{"formula": "thiodithiazyl dichloride", "case": "Br_S defect (site 3 of 3) in a sheet, 1 in 15", "xc": "r2SCAN meta-GGA", "remark": "doubtful", "ionization energy [eV]": 6.06}
{"formula": "Sr4CaO5", "sg": "I4/m", "case": "(110) slab, 5.6 Å film", "xc": "DFT (PBEsol)", "ionization energy [eV]": 3.35}
{"formula": "MnPd2O6", "sg": "P-31m", "case": "sheet, 2 layers", "xc": "HSE12", "ionization energy [eV]": 9.47}
{"formula": "WMoTe3Se", "case": "sheet", "xc": "rev-vdW-DF2", "remark": "doubtful", "ionization energy [eV]": 4.94}
{"formula": "Ag2CrGaF8", "sg": "Cmmm", "case": "(010) slab, 3.8 Å film", "xc": "r2SCAN meta-GGA", "ionization energy [eV]": 6.78}
{"formula": "SbP5", "sg": "P21/m", "case": "(001) slab, 10.8 Å film", "xc": "HSE06 hybrid DFT", "ionization energy [eV]": 5.18}
{"formula": "Sr2Sn3O8", "sg": "C2/m", "case": "(110) slab, 5.6 Å film", "xc": "r2SCAN+D3(BJ)-ATM", "ionization energy [eV]": 5.56}
{"formula": "KVCl6", "sg": "F-43m", "case": "(110) surface, 17.0 Å film", "xc": "SCAN+rVV10", "ionization energy [eV]": 7.56}